crystal, space group, experimental value, functional, remark, result
Cr2HfCN2, I4/mmm, -, AM05, not the ground state, theoretical band gap 0.00 eV
In4P2AsSb, R3m, -, MACE-MPA-0 (machine-learned potential), -, compression modulus 53 GPa
tiemannite (HgSe), -, "a = 6.085 Å, density 8.239 g/cm³ (sphalerite, 298 K, X-ray density)", r²SCAN, -, a-axis length 6.193 angstrom; crystallographic density Dx 7.817 g/cm³; avg. NN distance rNN 2.682 angstrom; minimum first-shell distance around Se 2.682 angstrom; maximum distance from Se to its first-shell neighbors 2.682 angstrom
TiCrO3, R3c, -, PBEsol, -, formation energy from the elements -2.52 eV/atom